Crystal	Symmetry	Functional	Result
orthorhombic Al3 Ca1 Pd2	Cmcm	r2SCAN	closest Pd–Al contact distance 2.50 Å; closest Ca–Al contact distance 3.22 Å
tetragonal B1 O4 Sb1	I41/amd	r2SCAN	closest B–O contact distance 1.48 Å; closest Sb–O contact distance 2.06 Å
tetragonal La2 Pd2 Zn1	P4/mbm	r2SCAN	minimum Pd–Pd interatomic distance 2.80 Å; closest La–Pd contact distance 2.90 Å; closest Pd–Zn contact distance 3.02 Å
Ni2BiAs	Pbcm	r2SCAN	closest Ni–As contact distance 2.38 Å; closest Ni–Bi contact distance 2.67 Å
trigonal Ni1 O6 U2	P321	r²SCAN+U	closest Ni–O contact distance 2.07 Å; closest U–O contact distance 2.12 Å
tetragonal Cs1 K2 O4 Os1	I-4m2	r2SCAN	closest Os–O contact distance 1.84 Å; closest K–O contact distance 2.71 Å; closest Cs–O contact distance 3.01 Å
triclinic C32H26CoF6N4O6	P-1	r²SCAN+rVV10	closest Co–O contact distance 2.11 Å
monoclinic Co1 Fe1 P4	P2/m	r2SCAN	closest Fe–P contact distance 2.22 Å; minimum P–P interatomic distance 2.22 Å; closest Co–P contact distance 2.26 Å